Formula & Space group & Case & Functional & Remark & Result \\
\hline
RuCuZn₂ & C2/m & neutral Oᵢ, 36-atom supercell & AM05 & - & near-Fermi-level density of states (DOS, window half-width ≈ 0.4 eV) 0.555 states/eV per atom \\
YPt₂Cu & I4/mmm & (100) facet, 8.2 Å slab & HSE & doubtful: it includes the strain energy of another functional's geometry & surface energy σ 1.55 J m⁻² \\
Ag2ZnSnS4 & I-42m & I substituting for S, 1 in 16 & SevenNet-l3i5 (machine-learned potential) & - & energy of substitution 0.28 eV \\
Zr₃GaN & Cmcm & - & MACE-MPA-0 (machine-learned potential) & - & wavenumber of the lowest-lying optical phonon at the Brillouin zone centre (negative if imaginary) 100.4 cm-1 \\
La₆CN₂ & P1̄ & (110) facet, 9.2 Å slab & MACE-MPA-0 (machine-learned potential) & doubtful & surface energy σ 0.63 J m⁻² \\
La₆P₅S & C2/m & (010) facet, 12.6 Å slab & optB88-vdW & doubtful: it includes the strain energy of another functional's geometry & surface energy σ 1.54 J m⁻² \\
HfSn2S2Te3Se & P1 & - & rVV10 & - & bulk modulus B_0 27 GPa \\
Ba (barium metal) & - & (0001)-oriented film, approximately 14 Å thick, with Sr on the outermost Ba sites & PBEsol+SOC & - & work function Φ 2.42 eV \\